Calculated properties

amorphous Ga-Zn oxide (Ga:Zn = 1:5), Zn atom (bonded to 4 O; 2.98 Å from the defect) at interstitial H (charge -1; as a hydroxyl; nearest metals Zn at 2.4 Å, Zn at 2.5 Å, Zn at 2.6 Å, Zn at 2.6 Å and Zn at 2.8 Å); r²SCAN (remark: not checked against measurements; a learned potential made the glass; it may ionize in a larger cell; metals trap two of the electrons, and in HSE06 such forms are almost never as stable as charge +1; includes a lasting rearrangement of the glass; without the cell's charged background, about 0.2 eV higher per unit of positive charge; with the core hole its sign may differ); ΔE_B(Zn 1s, initial state) with respect to the pristine-film Zn average: 0.47 eV; initial-state chemical shift of the Zn 1s XPS binding energy from the same atom's defect-free value: 0.14 eV
hexagonal vanadium aluminium carbide [P63/mmc], vacancy-mediated Os diffusion, substituting for Al, as a complex with a vacant Al site; r²SCAN; local magnetic moment on Os in the transition state: 0 Bohr magnetons; relaxation volume at the saddle point: -1.4 Å^3; closest Os-V contact in the saddle-point configuration: 2.40 angstrom; closest Os-Al contact in the saddle-point configuration: 2.47 angstrom